GGA-PBEsol gives Ni₄Sb₂Y (space group P4₂/mnm, no. 136) a DOS within ~0.4 eV of EF of 0.764 states/eV per atom.

r²SCAN predicts that barium incorporated on the cesium sublattice (Ba_Cs) in Cs₂HfLi₂Se₄ (space group C222, no. 21) (1 in 8) has a lattice parameter a of 6.326 Å, a unit cell dimension b of 14.12 Å, a cell length c of 6.343 Å, a mean dopant-site bond length (CN = 16) of 3.976 Å and a relative variation of the volume per atom of -2.125 %.

r²SCAN predicts that Al₃Ir₁₄Pt (space group Cmmm, no. 65) (middle pair) has a DOS within ~0.4 eV of EF of 0.814 states/eV per atom and an E(pair) − E(isolated defects) of -0.020 eV.

LDA predicts that an As₄La₅P(100) slab (space group Immm, no. 71) (8.6 Å film) has a DOS within ~0.2 eV of EF of 0.159 states/eV per atom.

r2SCAN+SOC predicts that an AlMoTi₂(110) slab (space group P4/mmm, no. 123) (9.1 Å film) has an E_surf of 2.26 J/m^2.

r2SCAN+rVV10 predicts that Sr3Zn2Sn2 (space group C2/m) has a DOS within ~0.4 eV of EF of 0.433 states/eV per atom.

GGA-PBEsol predicts that cerium incorporated on the tantalum sublattice (Ce_Ta) in orthorhombic LaO₄Ta (1 in 4) has an energy of substitution of 2.43 eV.

HSE06 gives the (100) surface of Si2GeSn (space group Ama2) (6.0 Å film, hydrogen-capped) a calculated VBM–CBM gap of 1.94 eV.

mBEEF gives a Ta₈W(100) slab (space group I4/mmm, no. 139) (19.6 Å film) a DOS within ~0.2 eV of EF of 0.997 states/eV per atom.

r2SCAN+rVV10 predicts that Cl₆CsMnV (space group P312, no. 149) (remark: doubtful: it includes the strain energy of another functional's geometry) has an E_form of -1.83 eV per atom.

MS1 predicts that the (100) surface of BaIrCu (space group C2/m) (15.9 Å film) has a WF of 2.38 eV.

TM predicts that L12 Pb₃U (remark: not the ground state) has a DOS within ~0.4 eV of EF of 1.991 states/eV per atom, a spin polarization ratio near the Fermi energy of 65.48 % and a highest spin moment of any atom of 2.436 μ_B. Measurements on it find an ordered moment of 1.7 μB (AuCu3 type, for U, neutron diffraction or Mössbauer).

r²SCAN gives gold incorporated on the copper sublattice (Au_Cu) in CuLi₂O₄Rh (space group P2/m, no. 10) (1 in 4) a lattice parameter a of 5.362 Å, a unit cell dimension b of 2.853 Å, a cell length c of 5.801 Å, a mean dopant-site bond length (CN = 4) of 2.006 Å and a relative variation of the volume per atom of 3.631 %.

v2-sregTM predicts that an Al₅Co(101̄0) slab (space group P3̄m1, no. 164) (9.7 Å film) has a DOS within ~0.2 eV of EF of 0.535 states/eV per atom, a spin polarization ratio near the Fermi energy of -21.19 % and a highest spin moment of any atom of 1.261 μ_B.

MS-B86bl gives Y4AsP2Sb (space group Cmmm) (remark: doubtful: it includes the strain energy of another functional's geometry) an E_form of -1.52 eV per atom.

HSE12s gives the (110) surface of Co2Ge3O8 (space group C2/m) (14.7 Å film) a highest spin moment of any atom of 2.713 μ_B.